Computed values

Crystal; Symmetry; System; Functional; Remark; Result
B2NP; No. 187; -; LDA; -; formation energy from the elements 0.09 eV per atom
AlNbHf3Si3; No. 6; -; LDA; -; formation energy from the elements -0.76 eV per atom
Li4NiHg2Sn; R3m; +1.6% uniaxial strain along [0001]; WC; -; mean density of states in a window of roughly ±0.2 eV centred on EF 0.344 states/eV per atom
GaTiO3; No. 161; -; LDA; -; "mean density of states in a window of roughly ±0.2 eV centred on EF 0.545 states/eV per atom; near-EF spin polarization 94.48 %; maximum atom-resolved spin moment 0.645 Bohr magnetons"
ZnMnSe2; No. 187; -; MACE-MPA-0 (machine-learned potential); -; min. optical phonon freq. at Γ (imag. as negative) -101.3 cm-1
Pd2Te2SeS; P3m1; P3m1 order with 38% unlike pairs; PBE; doubtful: it includes the strain energy of another functional's geometry; configurational energy relative to the ordered P3m1 structure containing 50% unlike pairs 9.048 meV/atom
GeBi2Te4; -; ultrathin sheet, under an in-plane biaxial strain of +3%; revPBE; doubtful: the gap is so narrow that the bands may be crossed or inverted; computed bandgap energy 0.09 eV
Zn2MgS3; No. 156; -; SevenNet-l3i5 (machine-learned potential); -; B0 65 GPa
ordered W0.5Mo0.5Se2; No. 59; +1% equibiaxial strain in (010), other strain components zero; PBE+D3(BJ); doubtful: the k-points may have missed a band edge, or a crossing of bands; CBM effective mass 0.80 m₀
ordered Zr0.5Ti0.5WSi2; No. 25; under an applied pressure of 16 GPa; r2SCAN; -; "maximum first-shell bond length around silicon 3.100 Å; change in cell volume -8.061 %"
Ge; No. 139; -; r2SCAN; -; "mean density of states in a window of roughly ±0.2 eV centred on EF 0.426 states/eV per atom; mean Fermi velocity ⟨vF⟩ 17.10 10⁵ m/s"
V2ZrSi2; I4/mmm; -; PBE; -; mean density of states in a window of roughly ±0.2 eV centred on EF 0.549 states/eV per atom